Calculated properties

HSE06 on r2SCAN+rVV10 geometries predicts that an unsupported (101) nanosheet comprising 8 cationic layers of orthorhombic Pca21-HfO2 (polar axis c, at +1.5% biaxial strain, bare) (remark: this method missed its lab check; it may have no barrier to the lower form; only metastable; the k-mesh can miss a band edge) has an ionisation energy (from the bulk band edge, polarization's positive face) of 6.30 eV and an ionisation energy (from the bulk band edge, polarization's negative face) of 8.54 eV.
rev-vdW-DF2//r2SCAN+rVV10 gives the ligand transfer F* + SOCl2 → Cl* + SOFCl, which hands Cl to a top Si atom (originally bonded to 3 O and 1 F) on α-cristobalite SiO2(101) with an F coverage of 4.9 nm⁻² (1.63 nm² cell) (remark: r2SCAN+rVV10 missed its lab check on barriers) an activation barrier (from the adsorbed state) of 2.24 eV, a transition-state energy (relative to the separated reactants) of 1.95 eV, a reverse barrier (from the adsorbed products) of 1.61 eV and an overall barrier (largest rise from any state to a later one, desorption included) of 2.24 eV.
HSE06 predicts that the Mg_Ga defect in rhombohedral indium gallium zinc oxide (ZnInGaO4) (space group R3m, rhombohedral) (remark: a lower state may be missing; a charge may not be stable; the carriers may be the host's own; the host's gap may be too narrow; not checked against measurements) has a transition level above valence band (+1/0) of 0.42 eV and a transition level below conduction band (+1/0) of 2.62 eV.
optB88-vdW//rev-vdW-DF2 gives the elementary step CNC(CH2)NC* + * → CH2CNC* + CN* on Ru(0001) (remark: not checked against measurements) a reaction energy (each species adsorbed separately) of 0.14 eV.
PBEsol gives the band of the bend of SiH bonded to three Si (6 modes per cell) at the reacting site after the step SiH2Cl2(g) → SiHCl2* + H* (at two bonded surface atoms (bare Si and bare Si)) on otherwise H-passivated (110) surface of Si (1.3 nm² cell) (remark: not checked against measurements; the product may have lower forms; rough, from few k-points) an infrared intensity (per cell, summed over both in-plane directions) of 1500 km/mol.
PBEsol predicts that Ta_3/O-TiN(111) (full O layer on the next N sites) (lowest form found, unreacted with the surface) (remark: the same calculation in r2SCAN+rVV10 missed its lab check; rests on an intact structure that is metastable against reacting with the surface; an idealized termination) has a binding energy per atom against isolated adatoms (positive if bound) of -0.59 eV, an energy to detach one atom as an isolated adatom of 0.53 eV, an energy per atom relative to the bulk metal of 2.74 eV and a binding energy per atom against free atoms (positive if bound) of 6.19 eV.
RPBE predicts that the Σ13 (111) twist grain boundary in fcc Ir (remark: not checked against measurements) has a work of separation of 3.38 J/m².